Simulation summary

Ta6Cr2FeCo3 (space group Immm) by PBEsol → wavenumber of the lowest-lying optical phonon at the Brillouin zone centre (negative if imaginary) 93.33 cm^-1
Cd₂RaSb₂ (space group P3̄m1) by HSE06 → lattice parameter a 4.846 Å, c 8.352 Å, density 6.788 g cm⁻³, mean nearest-neighbour distance 3.056 Å, shortest Sb nearest-neighbour distance 2.920 Å, distance from antimony to the furthest atom in its first coordination sphere 2.994 Å
Al7PAs5Sb (space group R3m) by LDA → hole effective mass (harmonic mean over directions) 0.300 m0
Cd₂Pt₂La (space group I4/mmm) by MACE-MPA-0 (machine-learned potential) → ΔHf -0.7 eV/atom